DFT results

BaHfNCl [R3m, #160] / DFT (PBE) / formation energy per atom -1.24 eV/atom
Ag6InSn [P4/mmm, #123] / r2SCAN+D3(BJ) (remark: doubtful: it includes the strain energy of another functional's geometry) / formation energy per atom 0.00 eV/atom
NbP2 [I4/mmm, #139] / vdW-DF-cx (remark: doubtful: it includes the strain energy of another functional's geometry) / formation energy per atom -0.68 eV/atom
ordered InP0.6As0.4 [I-4m2, #119] / optB88-vdW (remark: doubtful: it includes the strain energy of another functional's geometry) / formation energy per atom -0.20 eV/atom
Ge3HfF10 [Pmmm, #47] / BLYP (remark: doubtful: it includes the strain energy of another functional's geometry) / formation energy per atom -2.61 eV/atom
hexagonal Ni3N / DFT (r2SCAN) / formation energy per atom 0.00 eV/atom
GeSe2 [P-3m1, #164] / PET-OMAD-S (machine-learned potential) (remark: doubtful: it includes the strain energy of another functional's geometry) / formation energy per atom -0.16 eV/atom [observed: GeSe2 (phase not stated): formation enthalpy = -90 kJ/mol (298 K)]
HoGd2Cu4Ga4 [C2/m, #12] / PBE+U / formation energy per atom -0.43 eV/atom
Mg2BiSb3O12 [Cmm2] / MACE-MPA-0 (machine-learned potential) / formation energy per atom -1.80 eV/atom
Sr2Hg4CdAl [R-3m, #166] / WC (remark: doubtful: it includes the strain energy of another functional's geometry) / formation energy per atom -0.39 eV/atom
KInS2 [I-42d, #122] / PET-OMAD-S (machine-learned potential) / formation energy per atom -0.93 eV/atom
Sn2GeS3 [P-3m1, #164] / DFT (PBEsol) / formation energy per atom -0.38 eV/atom
MgNiO2 [R-3m, #166] / DFT (PBE) / formation energy per atom -1.67 eV/atom
calcite-type AlBO3 / DFT (PBEsol) (remark: doubtful: it includes the strain energy of another functional's geometry) / formation energy per atom -2.82 eV/atom
Mo6Cu7 [R-3m, #166] / DFT (LDA) / formation energy per atom 0.18 eV/atom
Sn6O [P-31c, #163] / r2SCAN+rVV10 / formation energy per atom -0.09 eV/atom
TaWS3Te [P3m1, #156] / DFT (LDA) (remark: doubtful: it includes the strain energy of another functional's geometry) / formation energy per atom -0.88 eV/atom
CrMo3O12 [Pm] / rVV10 / formation energy per atom -1.98 eV/atom
MoNiSi2 [P21, #4] / PET-OMat-S (machine-learned potential) / formation energy per atom -0.35 eV/atom
ordered W0.5Mo0.5O3 [P4/mmm, #123] / DFT (PBEsol) (remark: doubtful: it includes the strain energy of another functional's geometry) / formation energy per atom -2.04 eV/atom
GeGaSbTe4, 2D slab / DFT (PBE) / formation energy per atom -0.11 eV/atom
Hf6Ni7Ga16 [Fm-3m, #225] / DFT (PBE) / formation energy per atom -0.45 eV/atom
GdScTe2 [R-3m] / SevenNet-0 (machine-learned potential) / formation energy per atom -1.32 eV/atom
Ti2PtPdSi4 [Pm, #6] / DFT (r2SCAN) / formation energy per atom -0.50 eV/atom
NaLiV4O8 [F-43m, #216] / AM05 (remark: doubtful: it includes the strain energy of another functional's geometry) / formation energy per atom -2.37 eV/atom
ordered Sn0.25Si0.25Ge0.5 [R3m, #160] / DFT (PBE) / formation energy per atom 0.09 eV/atom
CoAg [P3m1, #156], spins ferromagnetic / DFT (PBEsol) / formation energy per atom 0.26 eV/atom
Sc2Ge2Se2S3 [P3m1] / PET-OMat-S (machine-learned potential) (remark: doubtful: it includes the strain energy of another functional's geometry) / formation energy per atom -1.04 eV/atom
KLiTa2O6 [R3] / DFT (LDA) (remark: doubtful: it includes the strain energy of another functional's geometry) / formation energy per atom -2.95 eV/atom
ordered Cs0.5Rb0.5F [P4/mmm, #123] / DFT (LDA) / formation energy per atom -2.86 eV/atom
VTa3Si4 [Pmmm, #47] / PET-OMat-S (machine-learned potential) / formation energy per atom -0.22 eV/atom
InB3N4 [Imm2, #44] / rVV10 / formation energy per atom -0.11 eV/atom